| compound | symmetry | system | method | remark | result |
|---|---|---|---|---|---|
| monoclinic SnTi2TaS8 | P2/m | - | r2SCAN+D3(BJ) | - | spectral reflectance at 589 nm 36.99 %; 589 nm refractive index 3.338; k at 589 nm 1.540; 193 nm refractive index 2.119; k at 193 nm 1.966 |
| tetragonal Cu3Pt4W | I4/mmm | (100) face, 9.7 Å film | HSE06 | doubtful: it includes the strain energy of another functional's geometry | surface energy σ 2.22 J/m2 |